DFT results

Formula	Space group	Case	measured	Method	Remark	Calculated band-gap energy [eV]
InB3N3P	P3m1	-	-	r2SCAN+D3(BJ)	-	0.00
HfWO5	Amm2	-	-	r2SCAN+rVV10	doubtful: so small a gap may close between the k-points	0.06
Pb2SnTiO6	P4mm	(001) plane strained biaxially by -1%	-	HSEsol	-	3.39
Mg3S2Te	P3m1	-	-	r2SCAN meta-GGA	-	1.94
Pb2ZrTiO6	P4/mmm	-	-	r2SCANh	-	2.69
Pb3SiS8	R-3m	(0001) plane strained biaxially by -0.8%	-	DFT-LDA	-	0.00
TiSn3S4Se4	P3m1	-	-	optB86b-vdW	doubtful: the gap is so narrow that the bands may be crossed or inverted	0.14
In3GaSe4	P3m1	under uniaxial strain of +2% in the [11-20] direction	-	DFT-LDA	doubtful: the gap is so narrow that the bands may be crossed or inverted	0.06
SnSiO4	P2	+2% biaxial strain in (001), no Poisson relaxation	-	HSE03	-	4.28
MgCd2ZnO4	Pm	-	-	WC	-	0.48
TaVN2	P-6m2	on the lattice of TaNbN2	-	DFT-LDA	-	0.00
tungsten disulfide (WS2)	P6_3/mmc	+2% biaxial strain in (0001), no Poisson relaxation	unstrained WS2 (2H, P63/mmc): band gap = 1.35 eV (single crystal, 300 K, indirect, optical absorption)	GW (G0W0 from LDA)	-	1.25